compound & space group & system & theory & remark & result & experiment \\
\hline
La$_2$O$_9$Si$_3$ & P6$_3$/m & neutral La-site vacancy, supercell size: 28 atoms, reference: pure elements & DFT-LDA & - & formation energy 15.78 eV & - \\
ordered Ge$_{0.25}$Si$_{0.75}$O$_2$ & P2/m & neutral Ge-site vacancy, 72-atom host supercell & BLYP & doubtful: the moment doesn't fit the electron count, so bands are partly filled on this k-mesh & net spin moment of the cell 2.707 μB; largest spin moment on one atom 0.281 μB & - \\
AlSe (aluminum monoselenide) & C2/m & neutral Al-site vacancy, Se-rich limit, 36-atom supercell & r2SCAN+rVV10 & doubtful: it includes the strain energy of another functional's geometry & formation energy 1.13 eV & - \\
MnO & R-3m & under +4.5% of biaxial strain in the (0001) plane & r2SCAN+rVV10 & - & largest spin moment on one atom 4.220 μB & unstrained MnO (AF rB1 (rhombohedrally distorted B1), R-3m): ordered moment = 4.45 μB (for Mn) \\
Ba$_2$MnMoO$_6$ & I4/mmm & neutral Ba-site vacancy, supercell size: 30 atoms, reference: pure elements & DFT (PBE) & - & formation energy 4.92 eV & - \\
ordered Hf$_{0.5}$Zr$_{0.5}$SiO$_4$ & I-4m2 & Sb-for-Si substitution (site 2 of 2), 1/6 substitution & DFT (PBEsol) & doubtful & substitution energy 7.33 eV & - \\
BaS$_2$Sn & P2$_1$/c & - & DFT (PBEsol) & - & shortest distance between two atoms 2.539 Å & - \\
vacancy-ordered double perovskite cesium hexachlorohafnate & - & (110) face, 10.9 Å thick layer & DFT (PBE) & - & ionization energy 7.14 eV & - \\
InPbTe$_2$ & R-3m & (11-20) face, 4.5 Å thick layer & DFT (PBE) & - & work function 4.26 eV & - \\
ZnCdTe2 & P-4m2 & - & HSEsol & - & calculated widest gap near the Fermi level 1.547 eV; calculated gap between filled and empty levels 1.547 eV & - \\
marcasite-type copper diselenide & - & (001) face, 9.5 Å thick layer & DFT (PBE) & - & work function 5.09 eV & - \\
Bi$_2$O$_2$Se (bismuth oxyselenide) & I4/mmm & (101) face, 11.1 Å thick layer & HSE06@PBE & - & ionization energy 5.11 eV & Bi2O2Se (I4/mmm): ionisation energy = 5.1 eV (n-type, valence band level) \\
Ni$_5$Ti & F-43m & neutral Ni-site vacancy (6-fold site), Ni-rich limit, 24-atom supercell & WC & doubtful: it includes the strain energy of another functional's geometry & formation energy 1.24 eV & - \\
SSeW & R3m & free-standing 2D crystal, 3 ML & PBEsol+D3(BJ)-ATM & - & cleavage energy 0.83 J/m2 & - \\
Sn2PtS4Se2 & - & Sb substituting for Se in a sheet, 1 in 6 & r2SCAN meta-GGA & - & largest spin moment on one atom 0.147 μB & - \\
GeSb$_2$Se$_4$ & R3m & - & r2SCAN meta-GGA & - & hole mass (harmonic mean over directions) 0.151 m_e & - \\
Nb2CS2 & R-3m & P substituting for S, 1 in 14 & r2SCAN+D3(BJ) & - & density of states within about 0.4 eV of the Fermi level 0.277 states/eV per atom & - \\
Zr3Cd & Pm-3m & (111) surface, 7.6 Å film & DFT (PBEsol) & - & work function 4.07 eV & - \\
ordered Ta$_{0.25}$Nb$_{0.75}$O$_2$ & Cmmm & neutral Nb-site vacancy (site 2 of 2), supercell size: 24 atoms, reference: pure elements & MACE-MPA-0 (machine-learned potential) & - & formation energy 1.01 eV & - \\
Cu$_5$Ni & C2/m & - & DFT (PBE) & - & volume 11.8 Å³/atom & - \\
Nb2W2CN3 & Pm & Mo substituting for W (next to 2 C and 4 N), 1 in 6 & DFT (PBE) & - & density of states within about 0.4 eV of the Fermi level 0.223 states/eV per atom & - \\
B$_2$NP & P3m1 & neutral B-site vacancy (4-fold site), supercell size: 36 atoms, reference: pure elements & DFT-LDA & doubtful: it includes the strain energy of another functional's geometry & formation energy 0.79 eV & - \\
MnNi$_6$Se$_8$ & Fm-3m & neutral Se-site vacancy (6-fold site), 30-atom host supercell & DFT (PBE) & - & mean outward shift of the defect site's first shell of neighbours 0.049 Å; largest shift of a host atom 0.076 Å & - \\
ordered BaSe$_{0.75}$S$_{1.25}$ & P1 & As-for-S substitution (site 4 of 5), 1/15 substitution & DFT-LDA & - & substitution energy 1.68 eV & - \\